Computed values

According to r2SCAN (VASP), P_C at the (4,1) SF on (0001) in silicon carbide in #186 (4H, Zhdanov sequence towards the Si face, q = +1) (remark: not checked against measurements; uncertain by about 0.005 eV from the potential step across the fault) has an energy change on moving the guest from a bulk cubic site on its lower-energy side of the polar fault to the site nearest the fault plane (negative if bound) of 0.098 eV and an energy change on moving the guest from a bulk cubic site on its lower-energy side of the polar fault to the lowest-energy site near the fault (negative if bound) of 0.005 eV.

At the PBEsol on rescaled r2SCAN geometries (VASP) level, substitutional Be on the Ru site at the (111) intrinsic stacking fault in ruthenium metal in #225 (remark: not checked against measurements) shows an E_seg at the site nearest the fault plane, negative for binding of 0.121 eV and an E_seg at the most stable site near the fault, negative for binding of -0.066 eV.

At the PBEsol on r2SCAN geometries level, substitutional Cl on the Cu site at the (111) intrinsic stacking fault in copper in #225 (remark: not checked against measurements) shows an E_seg at the site nearest the fault plane, negative for binding of -0.132 eV.